{"compound": "bare θ-TaN(0001), ending in Ta", "system": "surface Ta atom (bonded to H and 3 N, and to C of the adsorbate; level with the adsorbate-free surface's top heavy atom; one of 2 alike) beside reacted EtSH (split into C2H5 (on Ta), S (on Ta) and H (on Ta)), surface concentration Γ = 1.12 nm⁻²", "method": "r2SCAN ΔSCF on r2SCAN+rVV10 geometries", "remark": "its lab check passed, but had no case like this; the surface is metastable, as it has a lower form; other products may be lower", "XPS chemical shift of Ta 4f7/2 from the substrate component [eV]": -0.93, "Ta 4f7/2 core-level shift excluding final-state screening, relative to the same line of the substrate [eV]": -0.54, "final-state relaxation term in BE(Ta 4f7/2) − BE(substrate Ta 4f7/2) [eV]": -0.39}